a-In–Ga–Zn–O with cation ratio In:Ga:Zn = 1:3:2, In atom (neighbours O at 2.04, 2.07, 2.09 and 2.14 Å; nearest metal Zn at 3.29 Å; 2.37 Å from the defect) at an O vacancy (charge +1; the missing O was bonded to 2 In, 1 Ga and 1 Zn; nearest metals In at 2.1 Å, Zn at 2.2 Å, In at 2.4 Å, Ga at 3.0 Å and Zn at 3.1 Å)
functional: r²SCAN
remark: not checked against measurements; a learned potential made the glass; this method's Ga and In couplings were 30 to 70% too small in two measured radicals; the isotropic part lacks core polarization; this form is never the stable one in HSE06
isotropic ¹¹⁵In hyperfine coupling: 159 MHz
principal ¹¹⁵In hyperfine value (smallest in size): 152 MHz
principal ¹¹⁵In hyperfine value (middle in size): 154 MHz
principal ¹¹⁵In hyperfine value (largest in size): 171 MHz